First-principles data

formula  symmetry  case  functional  electron effective mass [m_e]
Pb3 S1 Se1 Te1  C2/m  +2.4% biaxial strain in the (100) plane, other dimensions held  r²SCAN  0.17
barium strontium hafnium oxide (BaSr₃Hf₄O₁₂)  Amm2  -  SG4  0.58
Ba1 Mo2 O11 Se2  Cmc2₁  +2.25% biaxial strain in the (010) plane, other dimensions held  optB88-vdW  2.41
Be2 S1 Te3 Zn2  R3m  -  r²SCAN  0.22